Computed values

bare Cu(111) slab, reaction Hf(NMe2)4 → Hf(NMe2)3* + NMe2* (Hf(NMe2)4 = tetrakis(dimethylamido)hafnium) at a full inhibitor layer of butyltrihydroxysilane (bound by Si(nBu)(OH)3 → SiC4H11O3* + ½ H2; 5.4 per nm²), less one molecule per cell,, A = 1.48 nm², P = 10 Pa by transition-state theory on r²SCAN+rVV10 (remark: not checked against measurements; a surface atom is drawn up, over an unknown barrier; from a constrained structure, not a true saddle; the final products' energy is unknown; the inhibitors move aside, over an unknown barrier; the reference layer relaxed to a lower form; with estimated vibrations) -> log10 of the site-normalised net rate (s⁻¹) at 150 °C, parallel reactions not considered -49.8, log10 of the site-normalised net rate (s⁻¹) at 250 °C, parallel reactions not considered -41.3, log10 of the site-normalised net rate (s⁻¹) at 350 °C, parallel reactions not considered -35.5